Calculated properties

Compound; Symmetry; System; Method; Remark; Result
intermetallic ScTaNi2Ga2; Pmc21, #26; cell parameters taken from ScTaPt2Ga2; r2SCAN+rVV10; -; density of states within about 0.4 eV of the Fermi level 0.733 states/eV per atom
intermetallic Ir3Ni3Cd8; C2/m, #12; -; r2SCAN meta-GGA; -; density of states within about 0.4 eV of the Fermi level 0.689 states/eV per atom
WTe3O12; Pmm2, #25; -; DFT-LDA; doubtful: the average over energy may be far from the value at the Fermi level itself, and can even change the other way; density of states within about 0.4 eV of the Fermi level 0.164 states/eV per atom
TiSnS4 (titanium tin sulfide); C2/m, #12; -; vdW-DF-cx; -; density of states within about 0.4 eV of the Fermi level 0.217 states/eV per atom
CdCoO2 (cadmium cobalt oxide); Pmmm, #47; -; DFT (PBE); -; "density of states within about 0.4 eV of the Fermi level 0.495 states/eV per atom; largest spin moment on one atom 2.503 μB"
SbB5N6; P-6m2; -; optB88-vdW; -; density of states within about 0.4 eV of the Fermi level 0.143 states/eV per atom
Ti3CrMo2N6; P-6; +1.5% biaxial strain in the (0001) plane; RPBE; -; "density of states within about 0.4 eV of the Fermi level 0.303 states/eV per atom; spin polarisation near the Fermi level 33.44 %; largest spin moment on one atom 0.887 μB"
TaNbMo4P6 (tantalum niobium molybdenum phosphide); Cm, #8; (100) biaxial strain, ε = -4.5%; DFT (PBEsol); doubtful: the average over energy may be far from the value at the Fermi level itself, and can even change the other way; density of states within about 0.4 eV of the Fermi level 0.426 states/eV per atom